Mg7Sn4 (space group Immm, no. 71) by r2SCAN+rVV10 -> calculated energy band gap 0.00 eV
NaZn2InTe4 (space group I-4, no. 82) by HSEsol -> calculated minimum direct band gap 1.51 eV, calculated energy gap including spin-orbit interaction 1.22 eV, crystallographic density Dx 5.06 g/cm3, energy relative to competing phases 53 meV atom⁻¹
AgCuHgSnS4 (space group I-4) by HSE06 -> magnetization M 0.00 μB per atom
Y2GeBr2 (space group R-3m, no. 166) by r2SCAN+D4 -> V/N 29.1 Å^3/atom